We ran RPBE ΔSCF on r2SCAN+rVV10 geometries on a surface Rh atom (bonded to 9 Rh, and to 2 C of the adsorbate; 0.2 Å above the adsorbate-free surface's top heavy atom) beside intact adsorbed RuCp2 on adsorbate-free Rh (111) facet (at a coverage of 1.01/nm²) (remark: its lab check passed, but had no case like this; partly dissociated, with a bond stretched by over 18%; at best metastable, as a reacted form is lower) and found that its Rh 3d5/2 core-level binding energy (CLBE, Fermi-level reference, aligned to one measured peak) is 307.13 eV and its ΔBE(Rh 3d5/2) vs. the substrate peak is -0.09 eV.